With PBE+D3(BJ), we obtain for an isolated sheet of Sb$_{2}$SeTe$_{2}$ in R3m, no. 160 (2-layer stack) (remark: doubtful) an ionisation energy of 4.4 eV.

Calculations on a (11$\bar{2}$0)-oriented CdMgTe$_{2}$ surface in P3m1, no. 156 (film thickness 4.5 Å) with HSE06@PBE yield an ionisation energy of 6.2 eV.

Calculations on an isolated sheet of Sb$_{2}$Te$_{3}$ (antimony telluride) in R$\bar{3}$m, no. 166 (2-layer stack) with r2SCAN+rVV10 yield an ionisation energy of 4.7 eV.

Calculations on the (11-20) surface of NaAuTe in P63/mmc (7.1 Å film) with GGA-PBE yield an ionisation energy of 5.0 eV.

Calculations on a (1 0 0)-oriented AlGa$_{4}$P$_{5}$ surface in Imm2, no. 44 (film thickness 5.8 Å) with PBE0@PBE yield an ionisation energy of 6.3 eV.

With PBE+D3, we obtain for a (10$\bar{1}$0)-oriented layered hexagonal aluminum nitride surface (film thickness 8.6 Å) an ionisation energy of 4.8 eV. In the lab, AlN (P63mc) shows an ionisation energy of 9.5 eV (air-exposed epitaxial film, unchanged after sputter and anneal, synchrotron ARUPS).

With GGA-PBE, we obtain for the (11-20) surface of GaAlNP in P3m1 (5.3 Å film) an ionisation energy of 5.4 eV.

Calculations on a (1 0 0)-oriented CoMnF$_{4}$ surface in Cmmm, no. 65 (film thickness 10.1 Å) with r2SCANh (remark: not the ground state) yield an ionisation energy of 5.7 eV.

With LDA, we obtain for a (0 0 1)-oriented diamond cubic silicon surface in Fd$\bar{3}$m, no. 227 (slab thickness 4.1 Å, H-passivated) an ionisation energy of 5.7 eV.

With PBE+D3, we obtain for a (0 1 0)-oriented HgCd$_{3}$S$_{2}$Se$_{2}$ surface in Cm, no. 8 (film thickness 6.5 Å) an ionisation energy of 5.8 eV.

With HSE06@PBE, we obtain for a (11$\bar{2}$0)-oriented GaInPAs surface in R3m, no. 160 (film thickness 10.4 Å) an ionisation energy of 5.4 eV.

Calculations on a sheet of BiSbS3 in C2/m (2 layers) with PBE+D3(BJ) yield an ionisation energy of 5.8 eV.

Calculations on a (11$\bar{2}$0)-oriented Pb$_{2}$SSe surface in R$\bar{3}$m, no. 166 (film thickness 8.6 Å) with HSE06 yield an ionisation energy of 5.1 eV.

With LDA, we obtain for a (10$\bar{1}$0) slab of CsMgCl$_{3}$ (cesium magnesium chloride) in P6$_{3}$/mmc, no. 194 (film thickness 18.7 Å) an ionisation energy of 6.3 eV.

Calculations on a (11$\bar{2}$0)-oriented SnCSi surface in P3m1, no. 156 (film thickness 3.6 Å) with r2SCAN+rVV10 yield an ionisation energy of 5.3 eV.

Calculations on a (1 0 0) slab of HfTiO$_{4}$ (hafnium titanate) in I$\bar{4}$m2, no. 119 (film thickness 3.9 Å) with GGA-PBE yield an ionisation energy of 7.2 eV.

Calculations on an isolated sheet of MoSSe in Cm, no. 8 (3-layer stack) with HSE06@PBE (remark: doubtful) yield an ionisation energy of 5.3 eV.

With PBE+D4, we obtain for a (0 1 0)-oriented Al$_{2}$Ga$_{3}$P$_{5}$ surface in Cm, no. 8 (film thickness 5.7 Å) an ionisation energy of 5.5 eV.

With PBE+D3(BJ), we obtain for an isolated sheet of monoclinic gallium telluride in C2/m, no. 12 (thickness 1 layer) an ionisation energy of 5.0 eV. As measured, GaTe (C2/m) has an ionisation energy of 4.95 eV.

Calculations on the (001) surface of TaNO in C2/m (12.8 Å film) with GGA-PBEsol yield an ionisation energy of 6.1 eV.

With LDA, we obtain for the (010) surface of Ga3AsSb2 in Imm2 (6.4 Å film) an ionisation energy of 5.0 eV.

With BLYP, we obtain for a (11$\bar{2}$0)-oriented InAuTe$_{2}$ surface in R3m, no. 160 (film thickness 9.3 Å) an ionisation energy of 4.8 eV.

Calculations on a (110) thin film of KCl (potassium chloride) (approximately 8 Å thick) with r²SCAN yield an ionisation energy of 5.8 eV.

With SCAN, we obtain for a (001) film of CsCl (about 14 Å thick, with Tl for the outermost Cs) an ionisation energy of 6.5 eV.